non-crystalline InGaZnO4 formed by cooling at 270 kelvin per picosecond, In atom (bonded to 4 O; to 5 O without the defect; 3.81 Å from the defect) at an O vacancy holding two H (charge 0; as two H on metals; the missing O was bonded to 2 Ga and 1 Zn; nearest metals Zn at 1.8 Å, Ga at 2.0 Å, Ga at 2.2 Å, In at 3.6 Å and Zn at 3.7 Å)
functional: LAK on r2SCAN geometries
remark: such values missed their lab check, which had only other elements; a learned potential made the glass; includes a lasting rearrangement of the glass
¹¹⁵In quadrupolar coupling constant C_Q: -307 MHz